DFT results

Within HSE06+BSE, monoclinic YClBr₂ (space group C2/m) is found to have a binding energy E_bind of the lowest momentum-direct exciton of 1.397 eV, a lowest bright exciton energy of 4.078 eV and a refractive index at 589 nm including excitonic effects of 1.925.
triclinic ordered Sn₀.₂₅Ge₀.₇₅S₂ (space group P1) was studied in HSE06 hybrid DFT, where its highest Γ-point phonon frequency of the simulation cell equals 442.8 1/cm and its alloy formation enthalpy from the P21 parent compounds SnS₂ and GeS₂ equals -4.038 meV per atom.